Calculations on neutral Va_O in perovskite zinc metagermanate (Pnma) (site 8d at 0.19 0.56 0.68, O-rich) with DFT (r2SCAN) yield an unrelaxed formation energy E_f of 5.02 eV and a change in net magnetic moment of 0.0 μ_B. With DFT (r2SCAN), we obtain for neutral Va_Fe in η-Fe3NNb3 (site 16c at 0 0 0, Fe-rich) an unrelaxed formation energy E_f of 2.49 eV and a change in net magnetic moment of -4.4 μ_B. With r2SCAN+rVV10, we obtain for neutral Va_O in ilmenite-type O3SnTi (O-rich) an unrelaxed formation energy E_f of 5.59 eV and a change in net magnetic moment of 0.0 μ_B. Calculations on neutral Va_F in EuFMoO4 (P21/c) (F-rich) with DFT (r2SCAN) yield an unrelaxed formation energy E_f of 2.94 eV and a change in net magnetic moment of 1 μ_B. Calculations on a neutral Pd vacancy in BaPd (Cmcm) (Pd-rich) with DFT (r2SCAN) yield an unrelaxed formation energy E_f of 1.16 eV. With DFT (r2SCAN), we obtain for neutral Va_Cu in CCu2La6 (P21/c) (Cu-rich) an unrelaxed formation energy E_f of 0.75 eV. With DFT (r2SCAN), we obtain for neutral Va_O in O3PdSr2 (Immm) (site 2d at 0.5 0 0.5, O-rich) an unrelaxed formation energy E_f of 3.75 eV and a change in net magnetic moment of 0.0 μ_B. With DFT (r2SCAN), we obtain for neutral Va_S in joegoldsteinite (manganese thiochromite) (S-rich) an unrelaxed formation energy E_f of 4.11 eV and a change in net magnetic moment of 2 μ_B. With r2SCAN+rVV10, we obtain for neutral Va_Cd in ordered Hg0.5Cd0.5Se (Pmn21) (Cd-rich) an unrelaxed formation energy E_f of 3.70 eV and a change in net magnetic moment of 0.0 μ_B. With DFT (r2SCAN), we obtain for neutral Va_Ta in alumotantite (aluminum tantalate) (Ta-rich) an unrelaxed formation energy E_f of 19.72 eV and a change in net magnetic moment of 1 μ_B. With DFT (r2SCAN), we obtain for neutral Va_Zn in N12OP6Zn4 (I-43m) (Zn-rich) an unrelaxed formation energy E_f of 6.30 eV and a change in net magnetic moment of 2 μ_B. With DFT (r2SCAN), we obtain for neutral Va_Si in Fe3Sc2Si (P63/mmc) (Si-rich) an unrelaxed formation energy E_f of 4.16 eV and a change in net magnetic moment of 0.0 μ_B. With DFT (r2SCAN), we obtain for neutral Va_N in BaN10Si7 (Pc) (site 2a at 0.22 0.16 0.34, N-rich) an unrelaxed formation energy E_f of 5.06 eV and a change in net magnetic moment of 1 μ_B. With DFT (r2SCAN), we obtain for a neutral Ta vacancy in TaGe2 (P6222) (Ta-rich) an unrelaxed formation energy E_f of 2.61 eV and a change in net magnetic moment of 0.0 μ_B. Calculations on a neutral Pd vacancy in Pd5AgP (P4/mmm) (site 1a at 0 0 0, Pd-rich) with DFT (r2SCAN) yield an unrelaxed formation energy E_f of 1.12 eV and a change in net magnetic moment of 0.0 μ_B. With DFT (r2SCAN), we obtain for neutral Va_Y in GaPd2Y (Pnma) (Y-rich) an unrelaxed formation energy E_f of 3.89 eV and a change in net magnetic moment of 0.0 μ_B. With DFT (r2SCAN), we obtain for neutral Va_Cr in chromium (Im-3m) (Cr-rich) an unrelaxed formation energy E_f of 2.94 eV and a change in net magnetic moment of 3.9 μ_B. Calculations on a neutral Ti vacancy in epsilon-Ti2N (P42/mnm) (Ti-rich) with DFT (r2SCAN) yield an unrelaxed formation energy E_f of 4.19 eV and a change in net magnetic moment of 0.0 μ_B. With DFT (r2SCAN), we obtain for neutral Va_In in thortveitite-type indium disilicate (In-rich) an unrelaxed formation energy E_f of 11.58 eV and a change in net magnetic moment of 3 μ_B. With DFT (r2SCAN), we obtain for neutral Va_H in monoclinic sodium closo-dodecaborate (site 4e at 0.0 0.05 0.62, H-rich) an unrelaxed formation energy E_f of 2.15 eV and a change in net magnetic moment of 1 μ_B. With DFT (r2SCAN), we obtain for neutral Va_O in IrO4Sr (C2/c) (site 8f at 0.22 0.33 0.15, O-rich) an unrelaxed formation energy E_f of 3.07 eV and a change in net magnetic moment of 2 μ_B. Calculations on neutral Va_Ti in AsCoTi (Pnma) (Ti-rich) with DFT (r2SCAN) yield an unrelaxed formation energy E_f of 2.79 eV. Calculations on neutral Va_Zn in CsCl-type MnZn (Zn-rich) with DFT (r2SCAN) yield an unrelaxed formation energy E_f of 1.33 eV and a change in net magnetic moment of 0.0 μ_B. Calculations on neutral Va_O in hafnium oxide (P42/nmc) (O-rich) with DFT (r2SCAN) yield an unrelaxed formation energy E_f of 6.69 eV and a change in net magnetic moment of 0.0 μ_B.